Simulation summary

Calculations on an O atom (bonded to 1 Ga and 2 Zn; to 1 In, 1 Ga and 1 Zn without the defect; 1.55 Å from the defect) at interstitial H (charge -1; as a hydroxyl; nearest metals Ga at 2.5 Å, Zn at 2.6 Å, Zn at 2.7 Å, In at 2.7 Å and Zn at 2.8 Å) in a-InGaZnO₄ obtained at a quenching rate of 270 K ps⁻¹ with HSE06 on r2SCAN geometries (remark: such values missed their lab check; a learned potential made the glass; it may ionize in a larger cell; metals trap two of the electrons, and in HSE06 such forms are almost never as stable as charge +1; includes a lasting rearrangement of the glass) yield a ¹⁷O quadrupole coupling constant (C_Q) of -4.51 MHz.